r²SCAN run on tetragonal K2TiNbO6 (#99) finished: unit-cell edge length a = 3.960 angstrom, c-axis length = 8.045 angstrom
PBEsol run on tetragonal LaRhPdSbAs (#129) finished: mean density of states in a window of roughly ±0.4 eV centred on EF = 0.439 states/eV per atom